Formula  Space group  Case  Method  Lattice component of thermal conductivity (κ_l) [W/(m·K)]  Lattice contribution to thermal conductivity in the isotopically pure limit [W/(m·K)]  κ_L at 100 nm grain size [W/(m·K)]  Lattice heat diffusivity [mm²/s]  C_V [MJ/(m³ K)]  Heat-capacity-weighted anharmonic linewidth-to-frequency ratio in percent
In₂MgSe₄  R-3m  at T = 600 K  r2SCAN+rVV10  2.8  2.9  2.2  1.9  1.51  4.1